Simulation summary

| Formula | Case | Theory | Remark | Result |
|---|---|---|---|---|
| Sn-O bond breaking by HCl(aq) in SnO2 modeled as a SnF3-OSn(OH)3 cluster | 3 further explicit waters, etchant at 1 mol/L, its parts already together, a path on which the metal first binds the new group | ωB97M-V/SMD//B3LYP-D4 | this method missed its lab check; includes the metal's uptake of water; the metal may hold too few waters; forms with a further bridge, which can be much lower, were left out | electronic complexation energy (reactant complex minus separated reactants) -226.5 kJ/mol; electronic energy ΔE of the first TS (formation of the tin-chlorine bond) with the isolated reactants as zero -195.0 kJ/mol; ΔE_el of the intermediate vs. separated reactants (scissile bond intact, new non-aqua ligand on the metal) -281.5 kJ/mol; relative electronic energy of TS2 (Sn-O scission, separated reactants as zero) -216.3 kJ/mol; ΔE_elec of the product complex vs. separated reactants -244.8 kJ/mol |
| aqueous reaction of the HF2⁻ ion with GeF3-NHGe(OH)3 (a model cluster for the oxidised surface of germanium nitride) that breaks the Ge–N bond | 3 further explicit waters, etchant at 1 mol/L, associative path | ωB97M-V/SMD//B3LYP-D4 | this method missed its lab check | electronic complexation energy (reactant complex minus separated reactants) -63.1 kJ/mol; electronic energy ΔE of the first TS (formation of the germanium-oxygen bond) with the isolated reactants as zero -60.8 kJ/mol; electronic energy change from the separated reactants to the first intermediate (adduct) -104.3 kJ/mol; electronic energy of the transition state involving 3 hydrogen transfers (TS2) referenced to the infinitely separated reactants -99.4 kJ/mol; ΔE_el(separated reactants → adduct IM2) -107.7 kJ/mol; ΔE(TS3) vs. separated reactants (2 H transfers) -95.4 kJ/mol |
| hydrolysis of the Si-Si bond in SiH2(SiH3)-SiH3 (a cluster model of silicon) in aqueous solution | no further explicit waters, etchant at 1 mol/L, direct path with no adduct | ωB97M-V/SMD//B3LYP-D4 | this method missed its lab check | electronic complexation energy (reactant complex minus separated reactants) -7.8 kJ/mol; electronic energy of the transition state relative to the separated reactants (Si-O forms, Si-Si breaks and H transfer) 147.5 kJ/mol; ΔE_elec of the product complex vs. separated reactants -68.3 kJ/mol |
| aqueous oxidation of the Si-Ge bond of Si(OH)2-Ge on an edge of a ten-atom cage cut from silicon and capped with H, as on a (100) face, with Si elsewhere (a cluster model of SiGe) by H2O2 | 3 further explicit waters, etchant at 1 mol/L, multistep oxidation | ωB97M-V/SMD//B3LYP-D4 | this method missed its lab check | electronic complexation energy (reactant complex minus separated reactants) -50.9 kJ/mol; ΔE_el(separated reactants → TS1, Si–O formation + H transfer) 3.0 kJ/mol; electronic energy change from the separated reactants to the first intermediate (adduct) -2.3 kJ/mol; electronic energy of the transition state involving 2 hydrogen transfers (TS2) referenced to the infinitely separated reactants 10.5 kJ/mol; ΔE_el(separated reactants → adduct IM2) -14.9 kJ/mol; electronic energy of the third transition state relative to the separated reactants (Ge-O forms, Si-Ge breaks, O-O breaks and 3 H transfers) 25.7 kJ/mol |
| the aqueous cleavage of the Si-O bond of Si(OSiH3)(OH)F-OSiH3 (a cluster model of SiO2) by HF with HCl | 3 further explicit waters, etchant at 1 mol/L, its parts already together, associative path | ωB97M-V/SMD//B3LYP-D4 | this method missed its lab check | electronic complexation energy (reactant complex minus separated reactants) -51.5 kJ/mol; ΔE_el(separated reactants → TS1, Si–F formation + H transfer) -30.7 kJ/mol; electronic energy change from the separated reactants to the first intermediate (adduct) -50.9 kJ/mol; second-step (H transfer) transition-state electronic energy relative to the reactants at infinite separation -37.8 kJ/mol; ΔE_el(separated reactants → adduct IM2) -44.1 kJ/mol; electronic energy of TS3 (Si-O bond cleavage) relative to the separated reactants -40.5 kJ/mol |
| aqueous cleavage of the Si-N bond of Si(OSi(OH)3)(OH)2-NHSiH3 (a cluster model of nitride with silica on it) by H3PO4 with H3O⁺ | 3 further explicit waters, etchant at 1 mol/L, its parts already together, associative path | ωB97M-V/SMD//B3LYP-D4 | this method missed its lab check | electronic complexation energy (reactant complex minus separated reactants) -69.6 kJ/mol; electronic energy ΔE of the first TS (formation of the silicon-oxygen bond) with the isolated reactants as zero -74.8 kJ/mol; relative electronic energy of the adduct intermediate (separated reactants set to zero) -105.1 kJ/mol; relative electronic energy of TS2 (Si-N scission, separated reactants as zero) -75.2 kJ/mol; ΔE_elec of the product complex vs. separated reactants -135.7 kJ/mol |
| rupture of the silicon–oxygen bond of the low-k organosilicate model compound Si(CH3)2(OH)-OSi(OH)3 by the H2F3⁻ anion in an aqueous medium | 3 further explicit waters, etchant at 1 mol/L, associative path | ωB97M-V/SMD//B3LYP-D4 | this method missed its lab check | electronic complexation energy (reactant complex minus separated reactants) -75.2 kJ/mol; ΔE_el(separated reactants → TS1, Si–F formation + H transfer) -8.5 kJ/mol; relative electronic energy of the adduct intermediate (separated reactants set to zero) -18.1 kJ/mol; relative electronic energy of TS2 (Si-O scission, separated reactants as zero) -17.4 kJ/mol; ΔE_elec of the product complex vs. separated reactants -79.0 kJ/mol |
| the aqueous cleavage of the Si-Si bond of Si(OH)3-Si(SiH3)3 (a cluster model of silicon) by water | 3 further explicit waters, in pure water, associative path | ωB97M-V/SMD//B3LYP-D4 | this method missed its lab check | electronic complexation energy (reactant complex minus separated reactants) -51.1 kJ/mol; electronic energy ΔE of the first TS (formation of the silicon-oxygen bond) with the isolated reactants as zero -5.2 kJ/mol; electronic energy change from the separated reactants to the first intermediate (adduct) -7.8 kJ/mol; ΔE_TS2 vs. isolated reactants, Si-Si scission + H transfer 23.8 kJ/mol; electronic energy ΔE of intermediate 2 (after bond scission, with a new group bound to the centre) referenced to the free reactants -16.2 kJ/mol; ΔE(TS3) vs. separated reactants (2 H transfers) 11.2 kJ/mol |